formula, symmetry, system, method, remark, result
amorphous In-Ga-Zn oxide (In:Ga:Zn = 1:3:6), -, "Ga atom (with a share of the trapped electrons; neighbours O at 1.85, 1.86 and 1.93 Å; nearest metal Ga at 2.37 Å; 2.02 Å from the defect) at an O vacancy (charge 0; the missing O was bonded to 2 Ga and 1 Zn; nearest metals Ga at 1.0 Å, Ga at 2.0 Å, Zn at 2.4 Å, Zn at 3.1 Å and Zn at 3.6 Å)", HSE06 ΔSCF on r2SCAN geometries, not checked against measurements; a learned potential made the glass, Ga 2p BE shift vs. mean Ga BE of the defect-free film -0.63 eV
monoclinic ZrO2, P21/c, "Ga on Zr's site next to Ga on Zr's site, charge 0, atom: Ga with 6 O at 1.88 to 2.40 Å, part of the defect", HSE06 ΔSCF on r2SCAN geometries, "such values missed their lab check, which had only other elements", Ga 2p XPS chemical shift vs. Ga on the Zr site (q = -1) -0.01 eV
amorphous Ga2O3, -, "Ga atom (with a share of the trapped electrons; neighbours O at 1.89, 1.95 and 2.00 Å; nearest metal Ga at 2.48 Å; 1.83 Å from the defect) at an O vacancy holding one H (charge -1; as H on metal; the missing O was bonded to 3 Ga; nearest metals Ga at 1.5 Å, Ga at 1.8 Å, Ga at 2.2 Å, Ga at 3.3 Å and Ga at 3.4 Å)", LAK ΔSCF on r2SCAN geometries, "not checked against measurements; a learned potential made the glass; metals trap two of the electrons; without the cell's charged background, about 0.2 eV higher per unit of positive charge", Ga 2p BE shift vs. mean Ga BE of the defect-free film -0.72 eV
Ga-Zn-O in the amorphous phase (Ga:Zn at. ratio 2:1), -, "Ga atom (with a share of the trapped electrons; neighbours O at 1.88, 1.99, 2.09 and 2.12 Å; nearest metal Ga at 2.52 Å; 2.5 Å from the defect) at interstitial H (charge -1; as a hydroxyl; nearest metals Ga at 2.4 Å, Ga at 2.5 Å, Ga at 2.6 Å, Ga at 2.8 Å and Zn at 3.0 Å)", r2SCAN ΔSCF, "not checked against measurements; a learned potential made the glass; metals trap two of the electrons; includes a lasting rearrangement of the glass; without the cell's charged background, about 0.2 eV higher per unit of positive charge", Ga 2p BE shift vs. mean Ga BE of the defect-free film -0.30 eV
amorphous oxide with a metal composition of In:Ga:Zn = 3:2:1, -, "Ga atom (neighbours O at 1.83, 1.86 and 1.91 Å; H at 1.60 Å; nearest metal In at 2.94 Å; 1.6 Å from the defect) at an O vacancy with one H 2.0 Å away (charge -1; as H on metal; the missing O was bonded to 3 In and 1 Ga; the metals nearest to the vacant site are Ga at 1.8 Å, In at 1.8 Å, In at 2.2 Å, In at 2.4 Å and Ga at 3.8 Å)", LAK ΔSCF on r2SCAN geometries, "not checked against measurements; a learned potential made the glass; it may ionize in a larger cell; metals trap two of the electrons, and in HSE06 such forms are almost never as stable as charge +1; without the cell's charged background, about 0.2 eV higher per unit of positive charge", Ga 2p BE shift vs. mean Ga BE of the defect-free film -0.41 eV
amorphous oxide with a metal composition of In:Ga:Zn = 1:1:2, -, "Ga atom (with a share of the trapped electrons; neighbours O at 1.84, 1.98 and 1.98 Å; nearest metal Ga at 2.48 Å; 1.42 Å from the defect) at an O vacancy with one H 2.1 Å away (charge -1; as H on metal; the missing O was bonded to 2 Ga and 1 Zn; the metals nearest to the vacant site are Ga at 1.4 Å, Ga at 1.4 Å, Zn at 2.1 Å, In at 3.1 Å and Zn at 3.1 Å)", r2SCAN ΔSCF, "not checked against measurements; a learned potential made the glass; metals trap two of the electrons, and in HSE06 such forms are almost never as stable as charge +1; without the cell's charged background, about 0.2 eV higher per unit of positive charge", Ga 2p BE shift vs. mean Ga BE of the defect-free film -0.24 eV
Ga-Zn-O in the amorphous phase (Ga:Zn at. ratio 5:1), -, "Ga atom (with a share of the trapped electrons; neighbours O at 1.83, 1.90 and 1.95 Å; nearest metal Ga at 2.43 Å; 3.82 Å from the defect) at interstitial H (charge -1; as a hydroxyl; nearest metals Ga at 2.4 Å, Ga at 2.5 Å, Ga at 2.8 Å, Ga at 3.0 Å and Ga at 3.2 Å)", r2SCAN ΔSCF, "not checked against measurements; a learned potential made the glass; metals trap two of the electrons; includes a lasting rearrangement of the glass; without the cell's charged background, about 0.2 eV higher per unit of positive charge", Ga 2p BE shift vs. mean Ga BE of the defect-free film -1.00 eV
amorphous In-Ga oxide (In:Ga = 1:5), -, "Ga atom (with a share of the trapped electrons; neighbours O at 1.84, 1.90 and 1.91 Å; nearest metal Ga at 2.47 Å; 1.73 Å from the defect) at an O vacancy (charge 0; the missing O was bonded to 3 Ga; nearest metals Ga at 1.4 Å, Ga at 1.7 Å, Ga at 2.1 Å, Ga at 3.1 Å and Ga at 3.6 Å)", LAK ΔSCF on r2SCAN geometries, not checked against measurements; a learned potential made the glass, Ga 2p BE shift vs. mean Ga BE of the defect-free film -0.48 eV
CuAu-I ordered InGaAs2, P-4m2, "Pt on Ga's site, In and Ga in alternate (001) planes (the real alloy is mostly random), charge -1, atom: Ga with 4 As at 2.43 to 2.49 Å, 4.3 Å from the defect", PBEsol ΔSCF on r2SCAN geometries, "such values missed their lab check, which had only other elements; one k-point can split like atoms by about 0.3 eV", Ga 2p core-electron binding energy shift (ΔCEBE) relative to the pristine lattice -0.37 eV
amorphous In-Ga-Zn oxide (In:Ga:Zn = 1:3:2), -, "Ga atom (neighbours O at 1.82, 1.82, 1.84 and 1.93 Å; nearest metal Zn at 2.82 Å; 3.68 Å from the defect) at an O vacancy (charge +2; the missing O was bonded to 1 In, 1 Ga and 2 Zn; nearest metals Ga at 2.0 Å, Zn at 2.1 Å, Zn at 2.5 Å, In at 2.7 Å and Ga at 3.5 Å)", LAK ΔSCF on r2SCAN geometries, "not checked against measurements; a learned potential made the glass; includes a lasting rearrangement of the glass; without the cell's charged background, about 0.2 eV higher per unit of positive charge", Ga 2p BE shift vs. mean Ga BE of the defect-free film 0.19 eV
alpha-aluminum(III) oxide, "R-3c, No. 167", "Ga_Al–Y_Al pair, charge 0, atom: Ga with 6 O at 1.92 to 2.04 Å, part of the defect", HSE06 ΔSCF on r2SCAN geometries, "such values missed their lab check, which had only other elements", Ga 2p XPS chemical shift vs. Ga on the Al site (q = 0) -0.15 eV
In-Ga-O in the amorphous phase (In:Ga at. ratio 2:1), -, "Ga atom (neighbours O at 1.82, 1.87, 1.95, 2.12 and 2.19 Å; nearest metal In at 3.06 Å), defect-free, quenched sample 3", HSE06 ΔSCF on r2SCAN geometries, not checked against measurements; a learned potential made the glass, Ga 2p BE shift vs. mean Ga BE of the defect-free film -0.02 eV
In-Ga-O in the amorphous phase (In:Ga at. ratio 1:2), -, "Ga atom (neighbours O at 1.84, 1.86 and 1.88 Å; H at 1.59 Å; nearest metal Ga at 2.97 Å; 1.59 Å from the defect) at an O vacancy holding one H (charge +1; as H on metal; the missing O was bonded to 3 Ga; nearest metals Ga at 1.9 Å, Ga at 1.9 Å, Ga at 2.6 Å, In at 3.2 Å and Ga at 3.3 Å)", HSE06 ΔSCF on r2SCAN geometries, "not checked against measurements; a learned potential made the glass; without the cell's charged background, about 0.2 eV higher per unit of positive charge", Ga 2p BE shift vs. mean Ga BE of the defect-free film -0.13 eV
amorphous oxide with a metal composition of In:Ga:Zn = 2:1:1, -, "Ga atom (neighbours O at 1.86, 1.91, 1.96 and 1.97 Å; H at 1.79 Å; nearest metal Zn at 2.88 Å; 1.7 Å from the defect) at an O vacancy holding two H (charge +2; as one H on metal and a hydroxyl; the missing O was bonded to 1 In, 2 Ga and 1 Zn; nearest metals Ga at 1.7 Å, Zn at 2.0 Å, In at 2.2 Å, Ga at 2.9 Å and In at 3.8 Å)", r2SCAN ΔSCF, "not checked against measurements; a learned potential made the glass; without the cell's charged background, about 0.2 eV higher per unit of positive charge", Ga 2p BE shift vs. mean Ga BE of the defect-free film 0.42 eV
amorphous oxide with a metal composition of In:Ga:Zn = 1:4:1, -, "Ga atom (neighbours O at 1.85, 1.89, 1.94 and 2.00 Å; H at 1.63 Å; nearest metal Ga at 3.09 Å; 1.63 Å from the defect) at interstitial H (charge -1; as H on metal; nearest metals Ga at 1.6 Å, Zn at 1.8 Å, Ga at 2.8 Å, Ga at 2.9 Å and Ga at 3.0 Å)", HSE06 ΔSCF on r2SCAN geometries, "not checked against measurements; a learned potential made the glass; usually not the lowest form at this charge; without the cell's charged background, about 0.2 eV higher per unit of positive charge", Ga 2p BE shift vs. mean Ga BE of the defect-free film -0.93 eV
amorphous oxide with a metal composition of In:Ga:Zn = 4:1:1, -, "Ga atom (neighbours O at 1.87, 1.90, 1.92 and 2.01 Å; H at 1.78 Å; nearest metal Ga at 3.13 Å; 1.78 Å from the defect) at an O vacancy with one H 4.2 Å away (charge -1; as H on metal; the missing O was bonded to 1 In and 2 Ga; the metals nearest to the vacant site are Zn at 1.7 Å, In at 1.8 Å, In at 2.3 Å, In at 2.4 Å and Ga at 3.5 Å)", LAK ΔSCF on r2SCAN geometries, "not checked against measurements; a learned potential made the glass; metals trap two of the electrons, and in HSE06 such forms are almost never as stable as charge +1; without the cell's charged background, about 0.2 eV higher per unit of positive charge", Ga 2p BE shift vs. mean Ga BE of the defect-free film -0.12 eV